With harmonic transition-state theory on optB88-vdW//rev-vdW-DF2, we obtain for SiCl2N(CH3)2* dissociation to N(CH3)2* and SiCl2* on the mixed Ni/Si termination of NiSi(010) (b < a < c setting) (remark: the same calculation in rev-vdW-DF2 missed its lab check on barriers) a log10 of the forward rate constant in s⁻¹ at 200 °C of 7.4, a log10 of the forward rate constant in s⁻¹ at 300 °C of 8.3, a log10 of the forward rate constant in s⁻¹ at 400 °C of 9.0 and a base-10 logarithm of the per-site reverse rate constant in s⁻¹ at 300 °C and unit coverages of 5.3.
With r2SCAN+rVV10, we obtain for an IrAl(110)/Pca2_1-Hf0.5Zr0.5O2(001)/IrAl(110) heterostructure under short-circuit boundary conditions (8 cation planes thick, ordered alloy, CsCl-type IrAl strained to fit the film, abrupt single-domain model, polarization counted from cubic fluorite, polarized from bottom to top, with one O moved from the film's outermost layer into the electrode at the top interface, one per 79 Å², neutral cell, planes counted from the interface that the polarization points away from) (remark: not checked against measurements; an electrode reconstructed; the defect may be spread over several sites) an avg. cation Bader charge, cation plane no. 1 of 2.54 e, an avg. cation Bader charge, cation plane no. 2 of 2.67 e, an avg. cation Bader charge, cation plane no. 3 of 2.67 e, an avg. cation Bader charge, cation plane no. 4 of 2.67 e, an avg. cation Bader charge, cation plane no. 5 of 2.67 e and an avg. cation Bader charge, cation plane no. 6 of 2.67 e.
With HSE06, we obtain for a Cd atom occupying an Al lattice site (CdAl) in AlSb (aluminum antimonide) (F-43m) a minimum Cd–Sb interatomic distance in charge state 0 of 2.73 Å, a Δr(Cd) from the lattice site, q = 0 of 0.09 Å, a minimum Cd–Sb interatomic distance in charge state -1 of 2.75 Å and a Δr(Cd) from the lattice site, q = -1 of 0.02 Å.
With HSE06, we obtain for Se on O's site in monoclinic ZrO2 (P21/c) (charge +1, spin 1/2, on the O site with 3 Zr at a mean 2.09 Å, about C1 symmetry, nucleus: O with 4 Zr at 2.18 to 2.28 Å, 2.85 Å from the atom with the most spin) (remark: this charge is never the stable one) an isotropic ¹⁷O hyperfine constant A_iso of -24.6 MHz, a ¹⁷O anisotropic hfi parameter (A∥ − a)/2 of -8.78 MHz, a ¹⁷O quadrupole coupling constant of -0.65 MHz, a ηQ of 0.32, a net unpaired spin inside the atomic Voronoi polyhedron of 0.061 electrons and a s-orbital spin population in the atom's PAW sphere of 0.003 electrons.
With transition-state theory with Eckart tunneling on PW6B95-D3(BJ)//ωB97X-D3(BJ), we obtain for the vapor-phase conversion of GeCl3CH3 and Al(CH3)3 into GeCl2(CH3)2 and Al(CH3)2Cl by exchange of ligands (remark: not checked against measurements) a log₁₀[k∞(100 °C)/(cm³ molec⁻¹ s⁻¹)] of -22.7, a log₁₀[k∞(200 °C)/(cm³ molec⁻¹ s⁻¹)] of -21.2, a log₁₀[k∞(300 °C)/(cm³ molec⁻¹ s⁻¹)] of -20.2 and a log₁₀[k∞(400 °C)/(cm³ molec⁻¹ s⁻¹)] of -19.4.
Calculations on Sc solute occupying a host-atom site in the Σ5 (210)/[001] symmetric tilt GB of fcc Cu (one Sc atom per 0.14 nm² of boundary, pulled along its normal at 0 K with the lateral lattice held, 30-site bicrystal 3.6 Å across at its narrowest with boundaries 12 Å apart, strain counted from the clean bicrystal's length, tension positive) with r²SCAN yield a stress along the loading direction at 0% strain of -3.2 GPa, a stress along the loading direction at 3% strain of 3.0 GPa, a stress along the loading direction at 6% strain of 8.1 GPa and a stress along the loading direction at 9% strain of 10.3 GPa.
Calculations on a Fe atom occupying a Ta lattice site (FeTa) in TiTaN2 (I41/amd) (an ordered alloy) with RPBE on r2SCAN geometries (remark: not checked against measurements) yield a defect formation energy of dissolved Fe, chemical potentials fixed by bulk Fe and bulk Ta of 1.68 eV.
With ωB97X-D3(BJ), we obtain for the transition state for conversion of Ti(OH)Br3 and H2O into Ti(OH)2Br2 and HBr by homogeneous vapor-phase protonolysis (singlet path) a d(H–Br) of the forming bond of 1.61 Å and a H–Br Mayer bond order (forming bond) of 0.62.